[r2SCAN meta-GGA] TiB2 (P6/mmm), Ir_B, element-rich limits at μ_i = μ_i(pure element) or where a vacancy formation energy reaches zero, other compounds neglected (remark: not checked against measurements; may not be converged with the cell's size): solution energy (Ti-rich, Ir from bulk Ir) = 4.59 eV, solution energy (B-rich, Ir from bulk Ir) = 6.27 eV
[r2SCAN meta-GGA] ZrSi2 (Cmcm), Ge on Zr's site (remark: not checked against measurements): solution energy (against bulk Ge and bulk Zr) = 4.65 eV
[optB86b-vdW on r²SCAN geometries] Al3Ti (I4/mmm), Bi_Ti, element-rich limits at μ_i = μ_i(pure element) or where a vacancy formation energy reaches zero, other compounds neglected (remark: not checked against measurements): solution energy (Ti-rich, Bi from bulk Bi) = 3.87 eV, solution energy (Al-rich, Bi from bulk Bi) = 2.26 eV
[optB86b-vdW on r²SCAN geometries] Ni2Si (Pnma), Fe_i (remark: not checked against measurements; it pushes an atom of Ni off its site): solution energy (against bulk Fe) = 3.20 eV
[RPBE on r²SCAN geometries] Pd interstitial in a-Ru80P20, initial guess: largest voids, structure relaxed, mean across sites (remark: not checked against measurements; a learned potential made the glass): solution energy (against bulk Pd) = 0.89 eV
[PBEsol on r²SCAN geometries] Nb2N (P-31m), Bi_Nb, element-rich limits at μ_i = μ_i(pure element) or where a vacancy formation energy reaches zero, other compounds neglected (remark: not checked against measurements): solution energy (Nb-rich, Bi from bulk Bi) = 4.69 eV, solution energy (N-rich, Bi from bulk Bi) = 3.08 eV
[optB86b-vdW on r²SCAN geometries] MoN (Pnma), In_N (remark: not checked against measurements; the perfect host can distort, which makes this less sure): solution energy (against bulk In and N2) = 9.14 eV
[r2SCAN meta-GGA] an extra Y atom in fluorosilicate glass (SiOF) with 7% F, charge +1, Fermi level at mid-gap, mean over cells' lowest sites (remark: not checked against measurements; the glass is a bond-switching model): solution energy (against bulk Y) = -1.30 eV, solution energy (against a free Y atom) = -5.41 eV
[PBEsol on r²SCAN geometries] V2N (P-31m), Ta_V, element-rich limits at μ_i = μ_i(pure element) or where a vacancy formation energy reaches zero, other compounds neglected (remark: not checked against measurements): solution energy (V-rich, Ta from bulk Ta) = 0.48 eV, solution energy (N-rich, Ta from bulk Ta) = -1.21 eV
[PBEsol on r²SCAN geometries] W interstitial in a-Zr2Al2O7, charge q = +1, E_F − E_VBM = E_g/2, mean of the per-cell minimum-energy sites (remark: not checked against measurements; a learned potential made the glass): solution energy (against bulk W) = 3.21 eV, solution energy (against a free W atom) = -5.94 eV
[DD-PBE0 on r²SCAN geometries] Mo interstitial in a-CaMgSi2O6, charge q = +1, E_F − E_VBM = E_g/2, mean of the per-cell minimum-energy sites (remark: not checked against measurements; a learned potential made the glass): solution energy (against a free Mo atom) = -3.32 eV
[PBEsol on r²SCAN geometries] added cobalt atom in amorphous SiO2 of low density, net charge 0, mean of per-cell minimum-energy sites (remark: not checked against measurements; the glass is a bond-switching model): solution energy (against bulk Co) = 3.75 eV, solution energy (against a free Co atom) = -2.07 eV
[RPBE on r²SCAN geometries] NiSi2 (Fm-3m), Rh_Ni (remark: not checked against measurements): solution energy (against bulk Rh and bulk Ni) = -0.62 eV
[r2SCAN meta-GGA] Al2Pt (Fm-3m), Nb_Al (remark: not checked against measurements): solution energy (against bulk Nb and bulk Al) = 1.46 eV
[r²SCAN+rVV10 on rescaled r²SCAN geometries] RuO2 (P42/mnm), V_Ru–C complex, C coordinated by 3 O, vacancy formation energy included, referenced to diamond and elemental Ru (remark: not checked against measurements; run without spin, though r2SCAN would give the crystal moments): solution energy (without zero-point energy) = 2.26 eV
[optB86b-vdW on r²SCAN geometries] Mo2C (Pbcn), Ag_i (remark: not checked against measurements): solution energy (against bulk Ag) = 6.70 eV